Computed values

| formula | symmetry | method | remark | result |
|---|---|---|---|---|
| HfTiBS | P63mc | PBEsol | - | electronic density of states near the Fermi level (within about 0.2 eV) 0.471 states/eV per atom; G_H 118.0 GPa; Hill-averaged Young's modulus 284.5 GPa; elastic modulus C11 289.1 GPa; elastic modulus C12 89.54 GPa; elastic modulus C13 94.12 GPa |
| tetragonal GaHfIr₂ | I4/mmm, No. 139 | HSE06 | without LO-TO splitting | highest Γ-point phonon frequency 201 1/cm |